First-principles data

Calculations on gaseous MoCp(CO)3⁻ (singlet, anion of: tricarbonyl(cyclopentadienyl)molybdenum) with ωB97X-D3(BJ) yield a net Hirshfeld charge on the Mo atom of 0.25 e, a charge on the Cp moiety from Hirshfeld population analysis of -0.34 e and a sum of the C and O Hirshfeld charges in each carbonyl ligand of -0.30 e. Calculations on a Cl atom (in ClMoO2; bonded to Mo) of the adsorbed product of the step Si-H* + MoO2Cl2 → Si-MoO2Cl* + HCl on 4H-SiC(0001), with one H on each top Si atom (coverage 1.02 per nm²) with PBEsol ΔSCF on r2SCAN+rVV10 geometries (remark: its lab check passed, but had no case like this; the product may have lower forms) yield a Cl 2p3/2 binding energy (referenced to the vacuum level of the adsorbate-free surface, calibrated to one measured line) of 204.49 eV. Calculations on one copper atom on free-standing monolayer 1H-WSe<sub>2</sub> with oxygen in place of one selenium of the upper face (where the adatom comes to rest after approaching the upper face) with r2SCAN+rVV10 (remark: this method missed its lab check) yield an out-of-plane position relative to the sheet center plane of 2.71 Å. With r2SCAN with semicore states, we obtain for an O atom (bonded to 3 In and 1 Ga at 2.09 to 2.38 Å) in non-crystalline In-Ga oxide of metal composition In:Ga = 3:1 (non-defective cell, melt-quench realization 4) (remark: such values missed their lab check; a learned potential made the glass; the sign means little, as η is near 1) a ¹⁷O quadrupolar coupling constant C_Q of 2.43 MHz. With DFT (r2SCAN), we obtain for a Ga atom (bonded to 4 O at 1.81 to 1.87 Å) in low-density amorphous structure of InGaZnO<sub>4</sub> at 5.24 grams per cubic centimetre (non-defective cell, melt-quench realization 6) (remark: such values missed their lab check; a learned potential made the glass) a ⁷¹Ga C_Q of -12.1 MHz and an asymmetry parameter η of the electric field gradient tensor of 0.43. Calculations on a Ga atom (bonded to 6 O; 3.99 Å from the defect) at an O vacancy holding one H (charge -1; as H on metal; the missing O was bonded to 3 In and 1 Zn; nearest metals Zn at 1.9 Å, In at 2.2 Å, In at 2.2 Å, In at 2.8 Å and Zn at 3.5 Å) in amorphous In-Ga-Zn oxide (In:Ga:Zn = 2:1:1) with DFT (r2SCAN) (remark: not checked against measurements; a learned potential made the glass; it may ionize in a larger cell; metals trap two of the electrons, and in HSE06 such forms are almost never as stable as charge +1; without the cell's charged background, about 0.2 eV higher per unit of positive charge; with the core hole its sign may differ) yield an initial-state chemical shift of the Ga 1s binding energy from its mean in the defect-free film of 0.02 eV and an initial-state contribution to the Ga 1s binding energy shift, referenced to the same atom with no defect present of 0.14 eV. Calculations on hexagonal CaPt<sub>5</sub> (P6/mmm, No. 191) with RPBE (remark: not checked against measurements) yield a square of the intraband plasma energy along the a axis of 19.9 eV² and a cc component of the squared intraband plasma frequency, (ħω_p,cc)² of 29.7 eV². With r2SCAN+rVV10//rev-vdW-DF2, we obtain for CHNH(a) → HCN(a) + H(a) on the Mo(110) facet (remark: the same calculation in rev-vdW-DF2 missed its lab check) an activation energy (E<sub>a</sub>) relative to the adsorbed reactant state of 1.13 eV. Calculations on an O atom (bonded to 1 In and 2 Ga; 3.16 Å from the defect) at interstitial H (charge +1; as a hydroxyl; nearest metals In at 2.4 Å, Ga at 2.5 Å, In at 2.6 Å, Ga at 3.0 Å and Ga at 3.4 Å) in non-crystalline In-Ga oxide of metal composition In:Ga = 1:5 with DFT (r2SCAN) (remark: such values missed their lab check; a learned potential made the glass) yield a ¹⁷O quadrupolar coupling constant C_Q of 4.04 MHz and an asymmetry parameter η of the electric field gradient tensor of 0.34. Calculations on an In atom (bonded to 6 O; 3.12 Å from the defect) at interstitial H (charge +1; as a hydroxyl; nearest metals Zn at 2.4 Å, Zn at 2.6 Å, Zn at 2.6 Å, Zn at 2.6 Å and Zn at 2.7 Å) in non-crystalline In-Zn oxide of metal composition In:Zn = 1:2 with DFT (r2SCAN) (remark: such values missed their lab check, which had only other elements; a learned potential made the glass; the structure isn't a minimum in HSE06) yield a C_Q (e²qQ/h) of ¹¹⁵In of 162 MHz and an asymmetry parameter η of the electric field gradient tensor of 0.89. With r2SCAN with half a core hole, we obtain for an O atom (neighbours Ga at 1.80 Å (which has 4 O), In at 2.06 Å (4 O), Zn at 2.06 Å (5 O); 3.22 Å from the defect) at an O vacancy (charge 0; the missing O was bonded to 3 In and 1 Ga; nearest metals Ga at 1.6 Å, In at 1.8 Å, In at 2.4 Å, In at 2.7 Å and In at 3.4 Å) in amorphous In-Ga-Zn oxide (In:Ga:Zn = 3:1:1) (remark: such values missed their lab check; a learned potential made the glass) an O K-edge absorption onset shift relative to the same atom without the defect of 0.01 eV and a shift of the intensity-weighted mean energy of the O K-edge absorption vs. the same atom with the defect absent of -0.03 eV. Calculations on SiH4 adsorbed on graphite(0001) (coverage 0.77 per nm², intact) with r2SCAN+rVV10 yield a minimum non-bonding separation of adsorbate Si from surface C of 3.43 Å and a largest Si-H bond length change upon adsorption of 0.003 Å. Calculations on the aqueous equilibrium [Mn(H2O)6]²⁺ + H3SiO4⁻ ⇌ [Mn(H3SiO4)(H2O)5]⁺ + H2O (ligand, in any protonation state: silicate) with PBE0-D3(BJ)/SMD//B3LYP-D4 with no outer waters (remark: the same calculation in ωB97M-V/SMD missed its lab check; the method's mean absolute error on like measurements is 8.8 log units) yield a log10 of the complex formation constant at 25 °C of 9.8. Calculations on Ta<sub>i</sub> in sinoite (Si<sub>2</sub>ON<sub>2</sub>) with DD-RSH-CAM (remark: a lower state may be missing; the carriers may be the host's own; a charge may not be stable; this method missed its lab check) yield a max. stable charge state q of 4 e. Calculations on polar orthorhombic (Pca21) ZrO<sub>2</sub> with Sr on 3.12% of the cation sites and compensating vacancies on 1.56% of the O sites ((001) film, +2% epitaxial strain, one Zr<sub>31</sub>SrO<sub>63</sub> SQS supercell) with DFT (r2SCAN) (remark: not checked against measurements) yield a lattice parameter a of 5.403 Å, a b-axis lattice constant of 5.179 Å and a cell length c of 5.066 Å. Calculations on the reaction SiH4(g) → SiH3* + H* (dissociative adsorption; SiH3 goes to the Si atom and H to the Ga atom) at the two atoms of one dimer (bare Si and bare Ga) on clean silicon (001) surface with a 2×1 reconstruction (lateral cell area of 2.36 nm²) with rev-vdW-DF2//r2SCAN+rVV10 (remark: not checked against measurements) yield an E<sub>ads</sub> of the unreacted molecule (negative = bound) of -0.39 eV and a ΔE<sub>rxn</sub> from the separated reactants to the product of -1.17 eV.